According to r2SCAN+rVV10, a polar tetragonal (P4mm) PbZr0.5Ti0.5O3(001) slab between the (001) faces of two short-circuited rhodium electrodes (17 cation planes thick, ending in (Zr,Ti)O2, ordered alloy, fcc Rh strained to fit the film, abrupt single-domain model, at the interface that the polarization points away from) (remark: not checked against measurements; the electrode is strained by up to 6.0%) has a 2D density of Ti(film)···Rh(electrode) close contacts of 12.6 per nm², a shortest distance from a film titanium atom to an electrode rhodium atom of 2.96 angstrom and a mean contact distance between the film's titanium and the electrode's rhodium atoms of 3.00 angstrom.